Computed values

[a calculation of the electrons' pair interaction (RPA screening on LDA's bands)] Ti4CN3 (R-3m, #166): Fermi-surface-averaged screened Coulomb interaction μ = 0.23
[a calculation of the electrons' pair interaction (RPA screening on LDA's bands)] ordered TbSe0.5S0.5 (I4_1/amd, #141): Fermi-surface-averaged screened Coulomb interaction μ = 0.24
[a calculation of the electrons' pair interaction (RPA screening on LDA's bands)] LaMg4Ni (P-62m, #189): Fermi-surface-averaged screened Coulomb interaction μ = 0.55
[a calculation of the electrons' pair interaction (RPA screening on LDA's bands)] Hf2NiAl3 (R-3m, #166): Fermi-surface-averaged screened Coulomb interaction μ = 0.33